| formula | case | theory | remark | principal ¹¹⁵In hyperfine value (smallest in size) [MHz] | principal ¹¹⁵In hyperfine value (middle in size) [MHz] | principal ¹¹⁵In hyperfine value (largest in size) [MHz] |
|---|---|---|---|---|---|---|
| bixbyite indium oxide | In vacancy (V(In)), charge +2, spin 3/2, on the In site with 6 O at a mean 2.19 Å, about C2 symmetry, nucleus: In with 6 O at 2.12 to 2.47 Å, 4.16 Å from the atom with the most spin, mean of 2 alike | HSE06 hybrid DFT | a lower, rearranged state exists; the state is in doubt; the ground state is unsure; the isotropic part lacks core polarization | -10.2 | -10.9 | -11.1 |